PW91 predicts that intermetallic AgNiSn2 [P-3m1] has a near-Fermi-level density of states (DOS, window half-width ≈ 0.2 eV) of 0.451 states/eV per atom and a mean magnitude of the group velocity on the Fermi surface of 7.474 10⁵ m/s.
r²SCAN gives intermetallic Fe2CoPt [R3m] a near-Fermi-level density of states (DOS, window half-width ≈ 0.2 eV) of 0.534 states/eV per atom, a mean magnitude of the group velocity on the Fermi surface of 4.600 10⁵ m/s, a spin polarization near the Fermi level of -43.25 % and a largest atomic spin magnetic moment of 3.044 μB.